Calculations on a Pca2_1 HfO₂ (001) slab in vacuum (6 cation layers) (polar axis c, 1×2 cell, with 2 × (OH⁻ added on the positive face and H⁺ added on the negative face), doped with 1 Ba for Hf and 1 O vacancy per 52 Å² cell, dopants in the outermost cation layer at the polarization's positive face) with PBEsol on r²SCAN+rVV10 geometries (remark: not checked against measurements) yield a solution energy (taking up rock-salt BaO and giving off monoclinic HfO2) of -1.813 eV per Ba.